Simulation summary

We ran r2SCAN on calcium ferrite-type NaScTiO₄ and found that its formation energy is -3.24 eV/atom.
We ran r²SCAN+rVV10 on Cd₅Al₄S₁₁ in C2 and found that its formation energy is -1.02 eV/atom.